| Formula | Case | Functional | Shortest Pd-Pd distance within the cluster [Å] | Shortest distance to a surface O atom [Å] | Net Bader charge on the cluster [e] | Net Hirshfeld spin moment on the cluster [μB] | Adhesion energy against the free cluster frozen in this shape (positive if bound) [eV] |
|---|---|---|---|---|---|---|---|
| Pd_3 on hydroxylated monoclinic HfO2(-111) (2.3 terminal, 2.3 bridging OH per nm²) | lowest-energy non-flat-lying structure | r2SCAN+rVV10 | 2.45 | 2.15 | -0.01 | 0.0 | 3.31 |